Simulation summary

DD-r²SCAN predicts that the V(Be)-F(O) complex in wurtzite BeO (charge-state-specific ground-state geometry) (remark: not checked against measurements) has an acceptor ionization energy (0/1−) of 3.01 eV, a pressure coefficient of the energy separation from the VBM up to the (0/-1) level of 3 meV/GPa and a pressure coefficient of E_C − ε(0/-1) of 48 meV/GPa.